Simulation summary

cubic NiTi2W (Fm-3m) (uniaxially strained by +1.5% along [001]) was studied in EAM (force field), where its lowest zone-center optical phonon frequency (negative if imaginary) equals 173.4 cm-1.

Within r2SCAN, tetragonal Ir2MoZn (P4/mmm) is found to have a lowest zone-center optical phonon frequency (negative if imaginary) of 107.4 cm-1.

Within r2SCAN, tetragonal MoO2Y2 (I4/mmm) (remark: not the ground state) is found to have a lowest zone-center optical phonon frequency (negative if imaginary) of 91.10 cm-1.

In2Al5P7 (R3m) was studied in PBEsol, where its lowest zone-center optical phonon frequency (negative if imaginary) equals 37.26 cm-1, its ε_∞ (isotropic average) equals 8.933, its average lattice thermal conductivity at 300 K equals 26.50 W/(m·K), its in-plane (⊥ c) lattice thermal conductivity at 300 K equals 33.46 W/(m·K), its lattice thermal conductivity κ_L along c at 300 K equals 12.57 W/(m·K) and its isotropic average of the lattice thermal conductivity tensor at 300 K in the absence of isotopic disorder equals 26.54 W/(m·K).

Within PET-OMAD-S (machine-learned potential), orthorhombic HfN4Nb3 (Pmmm) is found to have a lowest zone-center optical phonon frequency (negative if imaginary) of -257.2 cm-1.

CdI2-type silicon disulfide (uniaxially strained by -1% along [11-20]) was studied in r2SCAN+D3(BJ), where its lowest zone-center optical phonon frequency (negative if imaginary) equals 240.8 cm-1.

B3 magnesium telluride (uniaxially strained by -1% along [110]) was studied in PBEsol, where its lowest zone-center optical phonon frequency (negative if imaginary) equals 238.8 cm-1, its average lattice thermal conductivity at 300 K equals 10.68 W/(m·K) and its isotropic average of the lattice thermal conductivity tensor at 300 K in the absence of isotopic disorder equals 11.02 W/(m·K).

triclinic GeMg4N8Si3 (P1) (uniaxially strained by +1.2% along [010]) was studied in PBEsol, where its lowest zone-center optical phonon frequency (negative if imaginary) equals 185.8 cm-1, its ε_∞ (isotropic average) equals 4.574 and its orientationally averaged refractive index in the long-wavelength limit equals 2.139.

trigonal Bi4S3Sb2 (P-3m1) (+0.75% isotropic strain within the (0001) plane) was studied in rVV10, where its lowest zone-center optical phonon frequency (negative if imaginary) equals -61.14 cm-1.

cubic InIrMgZr (F-43m) was studied in LDA, where its lowest zone-center optical phonon frequency (negative if imaginary) equals 137.8 cm-1.

Within LDA, cubic Ba2O6ScSn (Fm-3m) is found to have a lowest zone-center optical phonon frequency (negative if imaginary) of 89.90 cm-1.

Within SevenNet-0 (machine-learned potential), orthorhombic N3Ta2W (Amm2) is found to have a lowest zone-center optical phonon frequency (negative if imaginary) of 82.81 cm-1.